Calculated properties

At the DFT (PBEsol) level, MnSe (P63/mmc) (at 8 GPa) (remark: not the ground state) shows a computed energy gap of 0.00 eV. When MnSe (NaCl type, Fm-3m) at ambient pressure is measured, the band gap is 2.5 eV.

According to HSE06@PBE, GaBP2 (R3m, no. 160) (biaxial ε∥ = +1%, (0001) plane) has a computed energy gap of 1.31 eV.

According to WC, tetragonal PbTiO3 (P4mm, no. 99) has a computed energy gap of 1.68 eV.

According to revTPSS, HfZr2S6 (hafnium zirconium sulfide) (P-3m1, no. 164) (biaxial ε∥ = -4.5%, (0001) plane) has a computed energy gap of 0.00 eV.

At the DFT-LDA level, an atomically thin sheet of WSe2 (tungsten selenide) shows a computed energy gap of 1.67 eV.

At the r2SCAN meta-GGA level, GeSiCSn (P3m1, no. 156) (biaxial ε∥ = +1.6%, (0001) plane) shows a computed energy gap of 0.00 eV.

According to HSE06@PBE, a sheet of CaH4ZnO4 (+1% biaxial strain in its plane) has a computed energy gap of 4.68 eV.

According to HSE03, Cu2O (copper oxide) (Pn-3m, no. 224) ((001) plane strained biaxially by +2.4%, remaining dimensions unchanged) has a computed energy gap of 1.66 eV. In the lab, unstrained Cu2O (Pn-3m) shows a band gap of 2.1 eV (direct).

At the DFT (PBEsol) level, PbSb2Te4 (I-4m2, no. 119) (at 3 GPa) shows a computed energy gap of 0.00 eV.

At the DFT (PBEsol) level, Li2HfO3 (lithium hafnium oxide) (C2/m, no. 12) shows a computed energy gap of 4.60 eV.

According to rev-vdW-DF2, Hg2SeTe (P-4m2) has a computed energy gap of 0.00 eV.

According to MS2, Pd5NiTe6 (palladium nickel telluride) (P-3m1, no. 164) (uniaxial [0001] strain of -2.25%) has a computed energy gap of 0.00 eV.